Calculated properties

cubic PbSe(110)/tetragonal Ba3SiO5(112) stack by r2SCAN+rVV10 → W_sep 0.548 J/m^2, shortest nearest-neighbor distance across the interface 2.26 Å, interface dipole potential 1.63 eV
delafossite PtCoO2(01-12)/orthorhombic NiGe(101) stack by r2SCAN+rVV10 → W_sep 2.39 J/m^2, shortest nearest-neighbor distance across the interface 1.89 Å, interfacial contact potential 0.266 eV
hexagonal Re(0001)/tetragonal Ba2ZrO4(110) stack by r2SCAN+rVV10 (remark: this method failed a lab check: work of separation) → W_sep 1.47 J/m^2
monoclinic NbAs2(10-1)/cubic LaP(100) stack by r2SCAN+rVV10 (remark: this method failed a lab check: work of separation) → W_sep 0.871 J/m^2
rhombohedral Sb2Te3(0001)/trigonal Ge2Sb2Te5(0001) stack by r2SCAN+rVV10 → W_sep 0.339 J/m^2, shortest nearest-neighbor distance across the interface 3.89 Å, interface dipole potential 0.0154 eV
Pmmn TaNi3(001) on Fm-3m Co(111) by r2SCAN+rVV10 → W_sep 4.80 J/m^2, shortest nearest-neighbor distance across the interface 2.38 Å, interfacial contact potential -0.209 eV
tetragonal Zr2Si(211)/cubic TiN(100) stack, coincidence cell 2 by r2SCAN+rVV10 → W_sep 2.36 J/m^2, shortest nearest-neighbor distance across the interface 2.19 Å, interfacial contact potential 1.26 eV
Pm-3m NiAl(110) on P6/mmm ScB2(10-11) by r2SCAN+rVV10 → W_sep 2.92 J/m^2, shortest nearest-neighbor distance across the interface 2.10 Å, interfacial contact potential 0.933 eV
R-3m PtCoO2(0001) on Fm-3m Pd(111) by r2SCAN+rVV10 → W_sep 5.13 J/m^2, shortest nearest-neighbor distance across the interface 2.75 Å, interfacial contact potential 0.169 eV
tetragonal SrTiN2(001)/orthorhombic Sb2Se3(100) stack by r2SCAN+rVV10 → W_sep 0.397 J/m^2, shortest nearest-neighbor distance across the interface 3.18 Å, interface dipole potential -1.22 eV
Fm-3m Pb(100) on P-4m2 Si3Ge(112) [diamond structure (110)], fit 2 by r2SCAN+rVV10 (remark: this method failed a lab check: work of separation) → W_sep 1.40 J/m^2
RuAl(110) on C-ended WC(0001) (tungsten carbide structure) by r2SCAN+rVV10 → W_sep 5.82 J/m^2, work of adhesion (limited to the metal's work of cohesion) 5.40 J/m^2, Young's contact angle 0 °, interfacial separation 1.52 Å
P4/nmm AgLaOS(001) on R-3m CuGaO2(01-12) by r2SCAN+rVV10 → W_sep 0.808 J/m^2, shortest nearest-neighbor distance across the interface 2.38 Å, interface dipole potential -0.0365 eV
fcc Au(111)/CaCu5-type ThIr5(0001) stack, coincidence cell 2 by r2SCAN+rVV10 → W_sep 3.60 J/m^2, shortest nearest-neighbor distance across the interface 2.72 Å, interfacial contact potential 0.403 eV
rhombohedral MoB2(10-11)/rutile IrO2(100) stack by r2SCAN+rVV10 → W_sep 4.45 J/m^2, shortest nearest-neighbor distance across the interface 1.45 Å, interfacial contact potential -1.78 eV
cubic LaZn(110)/cubic LuNiSb(110) stack by r2SCAN+rVV10 (remark: this method failed a lab check: work of separation) → W_sep 1.97 J/m^2